Simulation summary

Formula  Symmetry  System  Functional  Remark  Result  experiment
Co4 Mo1 Nb1 Ti6  I4/mmm  -  r²SCAN  -  formation energy -0.19 eV atom⁻¹  -
Mg5Zn  R32  (10-10) surface, 4.6 Å film  HSE  -  near-Fermi-level density of states (DOS, window half-width ≈ 0.2 eV) 0.489 states/eV per atom  -
Hf6FeGe2  P31m  neutral Hf vacancy (14-fold site), 27-atom cell, from the pure elements  DFT-LDA  doubtful: it includes the strain energy of another functional's geometry  formation energy E_f 3.27 eV  -
TiFePt2  I4/mmm  -  PET-OMat-S (machine-learned potential)  -  atomic volume 14.5 A^3/atom  -
Mo5 Nb4  I4/mmm  -  r²SCAN  -  near-Fermi-level density of states (DOS, window half-width ≈ 0.4 eV) 0.620 states/eV per atom  -
Ag1 Cd2 Cu3 I8  C2  -  HLE16  -  directionally averaged hole effective mass (harmonic mean) 1.152 m_e  -
Al2 Sr1 Te4 (100)  P4/nbm  12.3 Å thick layer  DFT-LDA  doubtful: it includes the strain energy of another functional's geometry  γ_surf 0.34 J m-2  -
Al1 O1 Sr3  Pm-3m  neutral missing strontium atom, 40-atom cell, chemical potentials of the pure elements  r²SCAN  doubtful  formation energy E_f 1.86 eV  -
Ge3 La3 Pd1 (100)  Imm2  10.6 Å thick layer  r²SCAN  -  γ_surf 0.97 J m-2  -
Ti2PtCuAl2  P-6m2  (11-20) surface, 8.7 Å film  MS-B86bl  -  E_vac − E_F 4.56 eV  -
Rb4K2AsBi  P3m1  -  SCAN+rVV10  -  atomic volume 44.5 A^3/atom  -
Al3 Ni2  I4/mmm  -  r²SCAN  -  mass per unit volume 5.298 g/cm³; average nearest-neighbor distance 2.457 Å; average distance between Ni and its 12 nearest neighbours 2.641 Å  Al3 Ni2 (P-3m1): density = 4.9 g/cm³
F6 Fe1 Fr3 (110)  Fm-3m  13.5 Å thick layer  r²SCAN  -  E_vac − E_VBM 5.50 eV  -
N1 V2 Zn1 (10-10)  P63/mmc  7.4 Å thick layer  r²SCAN+rVV10  -  E_vac − E_F 4.25 eV  -
Bi3Te2Se2  C2/m  (110) surface, 8.3 Å film  GGA-PBEsol  -  calculated E_g^dir 0.201 eV  -
Nb4 W3  R-3m  tantalum-for-niobium substitution (next to 5 Nb and 3 W), site fraction 1/16  GGA-PBEsol  -  near-Fermi-level density of states (DOS, window half-width ≈ 0.4 eV) 0.831 states/eV per atom  -